DFT results

| compound | system | method | remark | result |
|---|---|---|---|---|
| α-cristobalite SiO2(101) surface with 4.9 single silanol groups/nm² | reaction O-SiHMe2* + NH3 → O-SiMe2(NH2)* + H2 (co-reactant's ligand exchange; following O-H* + SiH2Me2 → O-SiHMe2* + H2; the grafted Si is bonded to one O of the surface), slab area 1.63 nm² per cell | HSE06-D3(BJ)//r2SCAN+rVV10 | - | calculated electronic gap of the thin slab model with its surface states prior to the reaction step 7.05 eV; slab HOMO energy vs. vacuum before reaction -8.27 eV; E_LUMO − E_vac of the slab before reaction -1.22 eV; calculated energy gap of the thin slab including surface states at the reaction's saddle point 5.21 eV; calculated thin-slab Eg including surface states after reaction and desorption of any gaseous byproduct 6.60 eV; highest occupied level of the slab relative to the vacuum level after the reaction and removal of any gaseous product -7.61 eV |
| amorphous Si3N4 slab bearing 4.3 NH2 and 4.3 NH per square nanometer of surface | etch step (*N)2Si(OH)2 + H2O(g) + H2O(g) → (*N)Si(OH)3 + *NH + H2O(g) (H2O breaking the Si-N back bond, with a second H2O as the proton's relay; once the site has reacted with 1 H2O), at the Si atom initially bonded to two O (1.63, 1.66 Å) and two N (1.75, 1.79 Å), 1.75 Å bond cleaved, 1.16 nm² surface cell | HSE06-D3(BJ)//r2SCAN+rVV10 | one patch of a glass that a learned potential made; one site of one small amorphous model; the surface is metastable, as it has a lower form | calculated thin-slab bandgap (before the etch step, surface states included) 4.63 eV; slab HOMO energy vs. vacuum before the reaction step -5.60 eV; vacuum-aligned LUMO level of the starting slab -0.97 eV |
| H/Ge(100)-(2×1) with H-Ge-Ge-H dimers | etch step (*Ge)2(*GeH)GeF + F2(g) → (*Ge)2GeF2 + *GeHF (F2 breaking the Ge-Ge dimer bond), supercell cross-section 1.28 nm² | r2SCAN+rVV10 | its k-points omit Γ, so the gap may be too wide | calculated thin-slab bandgap (before the etch step, surface states included) 1.39 eV; calculated Eg (thin slab with surface states, after the step, any gaseous product desorbed) 1.47 eV |
| hydrogen-terminated silicon (110) with one Si-H bond per top-layer atom | etch step (*Si)(*SiH)2SiH + H2O(g) + H2O(g) → (*SiH)2SiH(OH) + *SiH + H2O(g) (H2O breaking the Si-Si back bond, with a second H2O as the proton's relay), supercell cross-section 1.25 nm² | HSE06-D3(BJ)//r2SCAN+rVV10 | its k-points omit Γ, so the gap may be too wide; the saddle covers only a later part of the step | calculated E_gap (thin slab, incl. surface states, TS) 2.22 eV |
| non-crystalline InGaZnO4 bearing 6.9 surface OH groups per nm² | reaction O-SiMe2(NMe2)* + H2O → O-SiMe2(OH)* + HNMe2 (co-reactant's ligand exchange; following O-H* + SiMe2(NMe2)2 → O-SiMe2(NMe2)* + HNMe2; the grafted Si is bonded to one O of the surface), slab area 1.16 nm² per cell | HSE06-D3(BJ)//r2SCAN+rVV10 | one patch of a glass that a learned potential made | calculated electronic gap of the thin slab model with its surface states prior to the reaction step 2.98 eV; slab HOMO energy vs. vacuum before reaction -6.32 eV; E_LUMO − E_vac of the slab before reaction -3.35 eV; calculated thin-slab Eg including surface states after reaction and desorption of any gaseous byproduct 2.93 eV; highest occupied level of the slab relative to the vacuum level after the reaction and removal of any gaseous product -6.83 eV; lowest unoccupied eigenvalue of the final-state slab (E_vac = 0, any gas-phase product removed) -3.90 eV |
| hydroxylated α-Al2O3(0001), with 15.3 bridging OH per nm² | reaction O-H* + InMe2(dmp) → O-InMe(dmp)* + CH4 (first ligand exchange; dmp = 3-dimethylaminopropyl), 1.37 nm² cell | HSE06-D3(BJ)//r2SCAN+rVV10 | - | calculated electronic gap of the thin slab model with its surface states prior to the reaction step 5.60 eV; slab HOMO energy vs. vacuum before reaction -6.36 eV; E_LUMO − E_vac of the slab before reaction -0.76 eV; calculated thin-slab Eg including surface states after reaction and desorption of any gaseous byproduct 5.10 eV; highest occupied level of the slab relative to the vacuum level after the reaction and removal of any gaseous product -5.93 eV; lowest unoccupied eigenvalue of the final-state slab (E_vac = 0, any gas-phase product removed) -0.83 eV |